Simulation summary

| crystal | symmetry | system | theory | remark | result |
|---|---|---|---|---|---|
| Co₄GePt | P6̄m2 | - | MACE-MPA-0 (machine-learned potential) | - | lowest zone-center optical phonon frequency (negative if imaginary) -40.28 cm⁻¹ |
| HfZrWN3 | P3m1 | - | DFT-PBEsol | - | formation energy -1.33 eV/atom |
| Hg₆SeTe₅ | P3m1 | [11̄00]–[0001] shear strain: +1.2% | DFT-PBEsol | - | mean distance to the closest neighbouring atom 2.780 Å; shortest Hg–neighbor distance in the first coordination shell 2.665 Å; distance from Hg to its farthest first-shell neighbor 2.833 Å |
| SrCrO₄ | I4₁/amd | at the lattice parameters of CaCrO₄ | hybrid DFT (HSE06) | - | theoretical lowest direct bandgap 3.755 eV |
| MgHfO₃ | P4mm | at the lattice parameters of MgTiO₃ | optB88-vdW | - | electron effective mass m* 0.39 m₀ |
| Gd₃MnB₇ | Cmcm | - | PBE+U | - | volume 11.8 Å³/atom |
| ZrTa7C8 | P2/m | at 5 GPa | DFT (r2SCAN) | - | lattice constant a 5.476 Å; length of lattice vector b 3.163 Å; cell parameter along the c axis 10.49 Å; mass per unit volume 13.50 g cm⁻³; mean distance to the closest neighbouring atom 2.223 Å; shortest Ta–neighbor distance in the first coordination shell 2.205 Å |
| SrCu2As2 | P-3m1 | -2.4% biaxial strain in the (0001) plane | DFT-PBEsol | - | N(E) within ~0.2 eV of EF 0.540 states/eV per atom; ΔE vs. the undeformed cell 5.886 meV atom⁻¹; average in-plane stress (σxx + σyy)/2 (tensile > 0) -2.205 GPa |
| pyrochlore Pb2Ta2O7 | Fd-3m | at 6 GPa | AM05 | - | electron effective mass m* 0.96 m₀ |
| Hf₄CoIr₃Sb₄ | P4̄3m | under uniaxial strain of +1.5% in the [111] direction | DFT (r2SCAN) | - | directionally averaged hole effective mass (harmonic mean) 0.320 m₀; ΔE vs. the undeformed cell 2.904 meV atom⁻¹; uniaxial stress σ (positive in tension) 3.079 GPa |
| RuCoNi₂Si₈ | R3̄m | - | DFT-PBE | - | formation energy -0.38 eV/atom |
| Zn₄GeSiO₈ | I4̄ | [001] axis strained by +1.5%, remaining dimensions unchanged | DFT-PBEsol | doubtful | directionally averaged hole effective mass (harmonic mean) 2.900 m₀ |